| compound | space group | case | functional | result |
|---|---|---|---|---|
| Ag$_{3}$AuAl | Cm | - | HISS | V/N 17.1 Å^3/atom |
| LiCa$_{2}$PSe | P4/mmm | (001) biaxial strain, ε = -4.5% | DD-r2SCANH | calculated minimum direct band gap 2.588 eV |